Computed values

Crystal	Space group	Case	Functional	Remark	Result
wurtzite ZnO	P63mc	S on O's site next to a vacancy of O, net spin 0 μB at charge +2 and 1 μB at charge +1, in a metastable form at charge +1	HSE06 hybrid DFT	one charge is never the lowest (negative U); such energies were too low in their lab check	vertical photoionization energy (electron release from charge +1) 1.87 eV; vertical emission energy if radiative (hole capture at charge +1) 0.67 eV
ferroelectric orthorhombic HfO<sub>2</sub>	-	W at the Hf position (W<sub>Hf</sub>), net spin 2 μB at charge -2 and 1 μB at charge -3	HISS	one charge is never the lowest (negative U); such values missed their lab check	vertical photoionization energy (electron release from charge -3) 2.41 eV; vertical emission energy if radiative (hole capture at charge -3) 4.56 eV
C-type Y<sub>2</sub>O<sub>3</sub>	-	Hf at the Y position (Hf<sub>Y</sub>), on the Y site with 6 O neighbours at a mean 2.28 Å, net spin 1 μB at charge 0 and 0 μB at charge -1, in a metastable form at charge -1	DD-r²SCAN	a lower electronic state was found; such values missed their lab check	vertical photoionization energy (electron release from charge -1) 1.32 eV
antiferrodistortive SrTiO<sub>3</sub>	-	Os at the Ti position (Os<sub>Ti</sub>), net spin 1 μB at charge -1 and 0 μB at charge -2	HSE06 hybrid DFT	depends on the cell's size; may include a distortion of the host itself; such energies were too low in their lab check	vertical photoionization energy (electron release from charge -2) 0.87 eV; vertical emission energy if radiative (hole capture at charge -2) 2.49 eV
4H-SiC	-	B–H complex (B<sub>C</sub>–H<sub>i</sub>), on the quasi-cubic site of C, net spin 1 μB at charge -1 and 0 μB at charge -2	HISS	one charge is never the lowest (negative U); the pair isn't bound at some charges; such values missed their lab check	vertical photoionization energy (electron release from charge -2) 2.20 eV; vertical emission energy if radiative (hole capture at charge -2) 1.48 eV
AlN	-	C at the Al position (C<sub>Al</sub>), net spin 1 μB at charge -2 and 0 μB at charge -3, in a metastable form at charge -2	HSE06 hybrid DFT	one charge is never the lowest (negative U); such energies were too low in their lab check	vertical photoionization energy (electron release from charge -3) 1.98 eV; vertical emission energy if radiative (hole capture at charge -3) 3.61 eV
β-Si<sub>3</sub>N<sub>4</sub>	P6<sub>3</sub>/m	Ge–P complex (Ge<sub>Si</sub>–P<sub>Si</sub>), net spin 0 μB at charge -1 and 1 μB at charge -2, in a metastable form at charge -2	r2SCAN meta-GGA	it has rearranged away from the named sites; one charge is never the lowest (negative U); such energies were too low in their lab check	vertical photoionization energy (electron release from charge -2) 1.75 eV; vertical emission energy if radiative (hole capture at charge -2) 3.24 eV
A-La<sub>2</sub>O<sub>3</sub>	-	Ni at the La position (Ni<sub>La</sub>), net spin 1 μB at charge -2 and 0 μB at charge -3	r2SCAN meta-GGA	it has rearranged away from the named sites; such energies were too low in their lab check	vertical photoionization energy (electron release from charge -3) 2.02 eV
ordered Hf<sub>0.5</sub>Zr<sub>0.5</sub>O<sub>2</sub>	Pc	La at the Zr position (La<sub>Zr</sub>), net spin 3 μB at charge +2 and 2 μB at charge +1	DD-r²SCAN	the same atoms are lower as another defect; the spin is unsure; the host also self-traps holes; such values missed their lab check	vertical photoionization energy (hole release from charge +2) 2.27 eV
bixbyite In<sub>2</sub>O<sub>3</sub>	-	Ir at the In position (Ir<sub>In</sub>), on the In site with 6 O neighbours at a mean 2.18 Å, net spin 3 μB at charge +3 and 2 μB at charge +2	HSE06 hybrid DFT	the host also self-traps holes; such energies were too low in their lab check	vertical photoionization energy (hole release from charge +3) 1.04 eV
Ge	-	S–F complex (S<sub>Ge</sub>–F<sub>i</sub>), net spin 1 μB at charge 0 and 0 μB at charge -1	HSE06 hybrid DFT	one charge is never the lowest (negative U); it has rearranged away from the named sites; such energies were too low in their lab check	vertical photoionization energy (electron release from charge -1) 0.68 eV; vertical emission energy if radiative (hole capture at charge -1) 0.12 eV